DFT results

Crystal  Space group  System  Method  Remark  Result
scandium trialuminide  Pm-3m, #221  self-supporting film (orientation (111), thickness 3.07 nm), 13 atomic layers, with 3.5 F atoms/nm² adsorbed in an ordered layer on the top face, 300 K, current along [1-21]  r2SCAN meta-GGA  not checked against measurements  ballistic conductance per width (Fermi level shifted by -0.2 eV) 14.3 G₀/nm; ballistic conductance per width (Fermi level shifted by -0.1 eV) 13.5 G₀/nm; ballistic conductance per width (Fermi level shifted by +0.1 eV) 14.2 G₀/nm; ballistic conductance per width (Fermi level shifted by +0.2 eV) 13.5 G₀/nm
4H-carborundum  P63mc, #186  Cd substitutional on Si, 4H polytype, charge 0, spin 1, on the hexagonal site of Si, about Cs symmetry, nucleus: Si with 4 C at 1.83 to 1.90 Å, 1.83 Å from the atom with the most spin, mean of 2 alike  PBEsol on HSE06 geometries  -  net spin on the atom (in its Voronoi cell) 0.005 electrons
ionization equilibrium [Cr(C6H6O7)(H2O)4]⁺ ⇌ H⁺ + [Cr(C6H5O7)(H2O)3] + H2O in aqueous media  -  ligand, in any protonation state: citrate  ωB97M-V/SMD//B3LYP-D4 with 12 explicit outer waters  this method missed its lab check; the method's mean absolute error on like measurements is 1.6 log units  pKa at 25 °C 0.4; standard Gibbs energy of reaction at 25 °C 2.5 kJ/mol
Si(CH3)F2–OSiH3 + H3PO4 (aqueous Si–O cleavage, low-k organosilicate cluster model)  -  3 further explicit waters, etchant at 1 mol/L, associative path  ωB97M-V/SMD//B3LYP-D4  this method missed its lab check; in ωB97M-V/SMD it lies below a neighboring minimum, so is no barrier from that side  Gibbs energy of the third transition state relative to the separated reactants (Si-O breaks, 25 °C) 59.9 kJ/mol
SiO2 (amorphous, surface OH: 4.1 nm⁻²)  -  band of the Si-O stretch of O bonded to Hf and Si (mixed with the motion of the slab's own bonds; the lower in wavenumber of 2 such; one mode per cell) at the reacting site before the step O-H* + (O)2Hf(C5H5)(NMe2)* → (O)3Hf(C5H5)* + HNMe2 (earlier: HfCp(NMe2)3 binds at O-H and loses NMe2 as HNMe2, then the grafted group loses NMe2 as HNMe2 to another O-H), 1.5 nm² cell  r2SCAN+rVV10  one small patch, and a learned potential made the glass  mean length of the stretching bonds 1.612 Å; Cartesian force constant between the bond's two atoms (along the bond) 25.6 eV/Å²; share of the named motion in the band 46 %
Ge(100)-(2×1) with 0.5 ML SH and 0.5 ML H (one of each on every dimer, SH all on one side of the row)  -  band of the skeletal bend at Mo bonded to Cl, two O and S (one mode per cell) at the reacting site after the step S-H* + MoO2Cl2 → S-MoO2Cl* + HCl, 1.3 nm² cell  rev-vdW-DF2  not checked against measurements; the product may have lower forms  infrared intensity (per cell, field normal to the surface) 0.3 km/mol
niobium disilicide  P6222, #180  self-supporting film (orientation (10-11), thickness 0.78 nm), 20 atomic layers, both faces Si-terminated and cut 0.67 Å above the next Si layer  r2SCAN meta-GGA  this method missed its lab check on elements' work functions; partly reconstructed from the ideal cut  work function 5.03 eV
amorphous indium gallium zinc oxide with an atomic ratio of In:Ga:Zn = 10:1:1  -  O atom (bonded to 3 In and 1 Zn; 3.10 Å from the defect) at an O vacancy with one H 2.7 Å away (charge -1; as H on metal; the missing O was bonded to 3 In; the metals nearest to the vacant site are Ga at 1.6 Å, In at 2.1 Å, In at 2.1 Å, In at 2.2 Å and In at 3.9 Å)  r2SCAN meta-GGA  such values missed their lab check; a learned potential made the glass; it may ionize in a larger cell; metals trap two of the electrons, and in HSE06 such forms are almost never as stable as charge +1  quadrupole coupling C_Q of ¹⁷O 2.37 MHz; field-gradient asymmetry η 0.78
non-crystalline In-Zn oxide of metal composition In:Zn = 1:3  -  O atom (bonded to 3 In and 1 Zn; 3.97 Å from the defect) at an O vacancy holding one H (charge -1; as H on metal; the missing O was bonded to 2 In and 1 Zn; nearest metals Zn at 1.9 Å, In at 2.1 Å, In at 2.2 Å, Zn at 2.6 Å and Zn at 2.9 Å)  HSE06 on r2SCAN geometries  such values missed their lab check; a learned potential made the glass; it may ionize in a larger cell; metals trap two of the electrons, and in HSE06 such forms are almost never as stable as charge +1  quadrupole coupling C_Q of ¹⁷O -1.77 MHz
H(ads) on Ir(211) predosed with H to 9.1 atoms per nm²  -  1.09 nm² cell  r2SCAN+rVV10//rev-vdW-DF2  the same calculation in rev-vdW-DF2 missed its lab check on clean surfaces  formation energy (against H2(g)) -0.59 eV; change in adsorption energy from the clean surface (positive if weaker) 0.33 eV
a-SiO_x with x = 1.75 (simulation cell: Si40O70)  -  reaction Si-O + H2 → Si-H + H-O of one molecule with one Si-O bond, at one 1.63 Å bond picked as typical, with the attacked Si bonded to 3 O and 1 Si, and the leaving O to 2 Si at an angle of 144° to the bond, in the product  r2SCAN+rVV10  the glass is a bond-switching model  distance from the attacked Si to the leaving O 3.05 Å; distance from the attacked Si to the molecule's attacking H 1.47 Å; distance from the molecule's attacking H to the transferred H 2.31 Å; distance from the leaving O to the transferred H 0.97 Å
water-phase oxidation of Ge-H in the SiGe model cluster Ge(SiH3)3-H by H2O2 with NH3  -  3 further explicit waters, etchant at 1 mol/L, its parts already together, one-step oxidation  r2SCAN-D4/SMD//B3LYP-D4  this method missed its lab check; B3LYP-D4 and ωB97M-V disagree, so the saddle may be misplaced; ωB97M-V's barriers for Ge and SiGe are far above those from measured etch rates  Gibbs energy barrier at 25 °C (largest rise from the reactants or any minimum reached first) 88.1 kJ/mol; log10 of the Eyring rate per bond in s⁻¹ (25 °C, 1 mol/L of preassociated etchant) -2.6
bilayer MgBr2 at 0° twist with the stacking sequence AbC AbC  -  sites lettered from the bottom, anions in capitals  HSE06 on r2SCAN+rVV10 geometries  not checked against measurements  valence band maximum relative to the vacuum above (at Γ) -8.162 eV; share of the valence band maximum on layer 1 from the bottom 50 %; share of the valence band maximum on layer 2 from the bottom 50 %; conduction band minimum relative to the vacuum above (at Γ) -2.246 eV; share of the conduction band minimum on layer 1 from the bottom 50 %; share of the conduction band minimum on layer 2 from the bottom 50 %
gallium(III) phosphide  -  complex of a Cd substitutional on Ga and a Cd substitutional on Ga, charge -1, spin 1/2, about C2v symmetry, nucleus: P with 3 Ga at 2.33 to 2.35 Å and 1 Cd at 2.53 Å, 3.92 Å from the atom with the most spin, mean of 2 alike  r2SCAN on HSE06 geometries  the isotropic part lacks core polarization  isotropic ³¹P hyperfine coupling a 86.9 MHz; axial ³¹P hyperfine coupling b (A∥ = a + 2b) 44.6 MHz
tetragonal strontium titanium oxide  I4/mcm, #140  Mo substitutional on Ti, charge +1, spin 1/2, about C1 symmetry, nucleus: Ti with 6 O at 1.89 to 2.02 Å, 3.92 Å from the atom with the most spin  PBEsol on HSE06 geometries  not checked against measurements; some of the distortion may be the host's own  quadrupole coupling eQVzz/h of ⁴⁷Ti 4.45 MHz
non-crystalline In-Zn oxide of metal composition In:Zn = 2:1  -  O atom (bonded to 3 In and 1 Zn; 3.71 Å from the defect) at an O vacancy (charge 0; the missing O was bonded to 3 In and 1 Zn; nearest metals In at 1.7 Å, In at 2.2 Å, Zn at 2.3 Å, In at 2.7 Å and Zn at 3.4 Å)  LAK on r2SCAN geometries  such values missed their lab check; a learned potential made the glass; it may ionize in a larger cell  quadrupole coupling C_Q of ¹⁷O -2.19 MHz
elemental tin  I41/amd, #141  white-tin-type structure, in tension along [001], other stresses relaxed  r2SCAN meta-GGA  past the first instability in r2SCAN  transverse strain (along [100], at 5% tensile strain) -1.2 %; transverse strain (along [100], at 7.5% tensile strain) -1.9 %; transverse strain (along [100], at 10% tensile strain) -2.4 %; transverse strain (along [100], at 12.5% tensile strain) -2.9 %; transverse strain (along [100], at 15% tensile strain) -3.5 %; transverse strain (along [100], at 17.5% tensile strain) -4.0 %
N on O's site near the interface of amorphous Al2O3 on amorphous InGaZnO4  -  0.6 Å into the amorphous InGaZnO4 from interface 2  r2SCAN meta-GGA  one site in one model; the glass itself may hold the carrier; the same calculation in HSE06 missed its lab check  transition level above valence band of amorphous InGaZnO4 (+1/0) 1.03 eV
β-Ga2O3  C2/m  C on O's site next to Li on Ga's site, charge +1, spin 1/2, on the Ga site with 6 O at a mean 2.00 Å and the O site with 4 Ga at a mean 2.01 Å, about Cs symmetry, nucleus: Ga with 4 O at 1.82 to 1.90 Å, 2.94 Å from the atom with the most spin, mean of 2 alike  r2SCAN on HSE06 geometries  this charge is never the stable one; the isotropic part lacks core polarization; in a test radical the isotropic part was over 25% off the all-electron value  isotropic ⁶⁹Ga hyperfine coupling a 158 MHz; axial ⁶⁹Ga hyperfine coupling b (A∥ = a + 2b) 6.73 MHz
regular O atom (as a self-trapping site) near the interface of amorphous Al2O3 on amorphous InGa3Zn2O8  -  3.8 Å into the amorphous Al2O3 from interface 2, at a site bonded to 2 Al, Fermi level at the VBM of amorphous InGa3Zn2O8  HISS  one site in one model; not checked against measurements  formation energy from the neutral site as built (charge +1) -1.51 eV; formation energy from the neutral site as built (charge 0) 0.00 eV
HfO2/SiO2 on Si0.75Ge0.25(001) pseudomorphically strained to Si  -  Si atom (bonded to 1 H at 1.50 Å, 2 Si at 2.34 to 2.35 Å and 1 Ge at 2.40 Å; bonded to the added H; 1.5 Å into the Si0.75Ge0.25 from the Si0.75Ge0.25/SiO2 interface at the channel's upper face) at a Si vacancy with added 3 H (charge -1; 3.2 Å into the Si0.75Ge0.25 from the Si0.75Ge0.25/SiO2 interface at the channel's upper face) in a stack  PBEsol ΔSCF on HSE06 geometries  atoms' shifts narrowly missed their lab check; one small model of the interface; the alloy is an ordered stand-in; the frozen core made Si's shifts 12% too large in test molecules  core-level Si 2p binding-energy shift (relative to the same atom without the defect) -0.45 eV; initial-state part of the Si 2p shift (relative to the same atom without the defect) -0.62 eV; final-state (screening) part of the Si 2p shift (relative to the same atom without the defect) 0.17 eV
NiHCl adsorbed on Al-terminated Ni2Al3(10-11)  -  -  RPBE//rev-vdW-DF2  the same calculation in rev-vdW-DF2 missed its lab check  formation energy (against Ni(s) and HCl(g)) -2.36 eV
CHF2_ads on rhodium (100)  -  -  rev-vdW-DF2  -  net Bader charge on the adsorbate -0.24 e; work function change on adsorption (one adsorbate per 1.16 nm²) 0.03 eV; highest harmonic wavenumber of the adsorbate 2938 cm-1
polar orthorhombic (Pca21) ZrO2 with La on 6.25% of the cation sites and Nb on 6.25% of the cation sites  -  (001) film at -2% biaxial strain, one quasi-random Zr28La2Nb2O64 cell, uniform polarization reversal with the polar and spacer layers swapping roles  DFT (PBEsol)  the same calculation in r2SCAN+rVV10 missed its lab check; real films switch at far lower fields  intrinsic coercive field from the path's steepest slope (forward) 7.1 MV/cm; intrinsic coercive field from the path's steepest slope (backward) 8.3 MV/cm